DFT results

Formula, Space group, Method, Shear modulus (Hill average) [GPa], Young's modulus (Hill average) [GPa], Elastic constant C11 [GPa], Elastic constant C12 [GPa], Elastic constant C44 [GPa]
ordered Sc₀.₂₅Al₀.₇₅N, #215, r²SCAN, 88.92, 231.0, 260.6, 156.4, 127.3